DFT results

Q: What does DFT-r2SCAN give for the (110) surface plane of TaNbVW in F-43m (9.0-Å-thick slab)?
A: The surface energy per unit area is 2.66 J/m2.

Q: What does PET-MAD-S 1.6 (machine-learned potential) give for the (100) surface plane of LaPdAuSn$_2$ in P4/nmm (4.6-Å-thick slab)?
A: The surface energy per unit area is 0.86 J/m2.

Task: estimate the DFT-PBEsol result for the (001) surface plane of BaLa$_2$SnO$_6$ in P2$_1$/c (8.7-Å-thick slab).
Answer: surface energy per unit area 1.10 J/m2

Task: estimate the HISS result for the (100) surface plane of MoRu$_4$Al$_3$ in I4/mmm (4.2-Å-thick slab) (remark: doubtful: it includes the strain energy of another functional's geometry).
Answer: surface energy per unit area 2.95 J/m2

Task: estimate the r2SCAN+SOC result for the (010) surface of Au4Cu5Zn in C2/m (7.7 Å film) (remark: doubtful: it includes the strain energy of another functional's geometry).
Answer: surface energy per unit area 1.37 J/m2

Task: estimate the PBEsol+SOC result for the (10-10) surface plane of CoAgAl$_2$ in P-3m1 (9.8-Å-thick slab) (remark: doubtful: it includes the strain energy of another functional's geometry).
Answer: surface energy per unit area 1.11 J/m2

Q: What does DFT-r2SCAN give for the (001) surface of Ba2NiO4 in I4/mmm (12.9 Å film)?
A: The surface energy per unit area is 0.34 J/m2.

Task: estimate the PET-OMat-S (machine-learned potential) result for the (110) surface of Mg3BN3 in P4/mmm (4.4 Å film).
Answer: surface energy per unit area 0.69 J/m2

Q: What does DFT-PBEsol give for the (100) surface plane of ScHf$_2$Si$_2$ in P4/mbm (7.0-Å-thick slab)?
A: The surface energy per unit area is 2.28 J/m2.

Task: estimate the r2SCAN+D4 result for the (11-20) surface plane of Ag$_4$CuIn in P3m1 (8.8-Å-thick slab).
Answer: surface energy per unit area 0.96 J/m2

Q: What does DFT (LDA) give for the (10-10) surface plane of FeGa$_2$Al$_6$ in P-62m (18.2-Å-thick slab) (remark: doubtful: it includes the strain energy of another functional's geometry)?
A: The surface energy per unit area is 1.16 J/m2.

Task: estimate the PET-MAD-S 1.6 (machine-learned potential) result for the (110) surface of MgLaAgIn in F-43m (5.1 Å film).
Answer: surface energy per unit area 0.77 J/m2

Q: What does DFT-HSE06 give for the (110) surface plane of SrSiAs$_2$ in I-42d (10.1-Å-thick slab)?
A: The surface energy per unit area is 0.53 J/m2.

Task: estimate the DFT-r2SCAN result for the (110) surface plane of MoGeSi in P4/mmm (4.6-Å-thick slab).
Answer: surface energy per unit area 1.93 J/m2

Q: What does WC give for the (110) surface plane of Ir$_2$ZnAl in Fm-3m (6.3-Å-thick slab) (remark: doubtful: it includes the strain energy of another functional's geometry)?
A: The surface energy per unit area is 2.31 J/m2.

Task: estimate the DFT (LDA) result for the (100) surface plane of Pt$_2$CuAl in I4/mmm (9.9-Å-thick slab) (remark: doubtful: it includes the strain energy of another functional's geometry).
Answer: surface energy per unit area 2.30 J/m2

Task: estimate the PET-OMat-S (machine-learned potential) result for the (10-10) surface plane of Au$_2$Cu$_3$In in P-62m (8.5-Å-thick slab).
Answer: surface energy per unit area 0.97 J/m2

Task: estimate the DFT-HSE06 result for the (11-20) surface plane of SrHOI in P6$_3$mc (4.2-Å-thick slab).
Answer: surface energy per unit area 0.27 J/m2

Task: estimate the HISS result for the (010) surface of Sr2PdAg in P21/m (9.2 Å film) (remark: doubtful: it includes the strain energy of another functional's geometry).
Answer: surface energy per unit area 0.59 J/m2

Task: estimate the DFT-r2SCAN result for the (11-20) surface plane of FePt$_2$Au in R-3m (6.9-Å-thick slab).
Answer: surface energy per unit area 1.80 J/m2

Q: What does TM give for the (010) surface of Cr2NiB2 in Immm (10.8 Å film) (remark: doubtful: it includes the strain energy of another functional's geometry)?
A: The surface energy per unit area is 3.89 J/m2.

Q: What does DFT-HSE06 give for the (0001) surface of Mg6Rh2Pd in P-3m1 (16.9 Å film) (remark: doubtful: it includes the strain energy of another functional's geometry)?
A: The surface energy per unit area is 1.07 J/m2.

Task: estimate the PET-OMat-S (machine-learned potential) result for the (11-20) surface plane of SrPtAl$_2$ in R-3m (6.5-Å-thick slab).
Answer: surface energy per unit area 1.00 J/m2

Q: What does BEEF-vdW give for the (111) surface of K2IrBr6 in Fm-3m (17.6 Å film) (remark: doubtful: it includes the strain energy of another functional's geometry)?
A: The surface energy per unit area is 0.13 J/m2.

Task: estimate the DFT (LDA) result for the (11-20) surface plane of BeCdHgS$_3$ in P3m1 (3.9-Å-thick slab) (remark: doubtful: it includes the strain energy of another functional's geometry).
Answer: surface energy per unit area 0.27 J/m2

Q: What does SevenNet-l3i5 (machine-learned potential) give for the (101) surface plane of CoNi$_4$Cu in P4/mmm (9.6-Å-thick slab)?
A: The surface energy per unit area is 2.21 J/m2.

Task: estimate the DFT-r2SCAN result for the (11-20) surface plane of Sr$_2$ScBiO$_6$ in R-3 (11.6-Å-thick slab).
Answer: surface energy per unit area 1.22 J/m2

Task: estimate the DFT-r2SCAN result for the (11-20) surface plane of SrSbAsO$_6$ in P312 (7.7-Å-thick slab).
Answer: surface energy per unit area 1.15 J/m2

Task: estimate the DFT-PBEsol result for the (100) surface of SrRu2SiP in I4mm (6.2 Å film).
Answer: surface energy per unit area 1.95 J/m2

Task: estimate the DFT-r2SCAN result for the (101) surface plane of BaLa$_4$ in I4/mmm (7.3-Å-thick slab).
Answer: surface energy per unit area 0.68 J/m2

Q: What does DFT-r2SCAN give for the (010) surface plane of Zr$_2$Ti$_2$C$_3$ in C2/m (4.8-Å-thick slab)?
A: The surface energy per unit area is 3.05 J/m2.

Task: estimate the SOGGA result for the (111) surface plane of Ni$_2$As in Fm-3m (12.5-Å-thick slab).
Answer: surface energy per unit area 1.10 J/m2